DFT results

compound; theory; hole barrier from the first layer into the second [eV]; computed first layer's gap [eV]; computed second layer's gap [eV]
LaAl0.25Sc0.75O3/Sr0.5Pb0.5HfO3 on Sr0.5Pb0.5HfO3(001); a dielectric-dependent hybrid+SOC; -0.703; 6.168; 4.271